DFT results

| formula | space group | theory | spectral width of the hyperbolic regime [eV] | average imaginary part of the interband relative permittivity (800–2500 nm) |
|---|---|---|---|---|
| Pd2SnGe | Pmn21 | r²SCAN | 0.00 | 30 |
| RhPtZn3Sn2 | P6_3/mmc | r²SCAN | 0.00 | 29 |
| BaCu2Al3 | P6/mmm | r²SCAN | 0.00 | 32 |
| Ba2Ag4ZnGa3 | P-4m2 | r²SCAN | 0.00 | 37 |